Formula & Symmetry & Case & Functional & Result \\
\hline
PdCu$_2$Al$_3$ & P4/mmm & +0.8% (001) biaxial strain & MACE-MPA-0 (machine-learned potential) & volume 13.7 A^3/atom \\
Mn3FePd2Ni6 & Pmm2 & - & r2SCAN meta-GGA & calculated energy band gap 0.00 eV \\
AgCu$_4$S$_4$ & P$\bar{3}$m1 & - & AM05 & ΔE$_f$ -0.13 eV atom⁻¹ \\
Ba$_3$ScO & Pm$\bar{3}$m & - & TM & DOS near E$_F$ (about ±0.2 eV) 1.703 states/eV per atom \\